First-principles data

Formula & Symmetry & Theory & Specific heat capacity at constant volume c_V (T = 298 K) [J/(g K)] \\
\hline
Pb₂OF₂ & #137 & r2SCAN meta-GGA & 0.245 \\